Computed values

formula & system & theory & remark & result \\
\hline
Si(111):H with one H per top Si & etch step (*Si)GeH(OH)2 → *SiH + Ge(OH)2(g) (Ge(OH)2 leaving), 1.15 nm² cell & transition-state theory on ωB97M-V//r2SCAN+rVV10 & r2SCAN+rVV10 missed its lab check on barriers & log10 of the barrier-crossing rate constant in s⁻¹ at 25 °C -17.9; log10 of the barrier-crossing rate constant in s⁻¹ at 250 °C -4.7; log10 of the barrier-crossing rate constant in s⁻¹ at 600 °C 2.4 \\
α-cristobalite SiO$_2$(101) with single silanols (one OH per surface Si) at 4.9 per nm² & reaction O-H* + SiH3(NiPr2) → O-SiH3* + HNiPr2 (first ligand exchange), 1.63 nm² cell & transition-state theory on rev-vdW-DF2//r2SCAN+rVV10 & r2SCAN+rVV10 missed its lab check on barriers & log10 k$_{ads}$→TS (k in s⁻¹) at 100 °C 7.1; log10 k$_{ads}$→TS (k in s⁻¹) at 200 °C 8.2; log10 k$_{ads}$→TS (k in s⁻¹) at 300 °C 8.9; log10 k$_{ads}$→TS (k in s⁻¹) at 400 °C 9.4 \\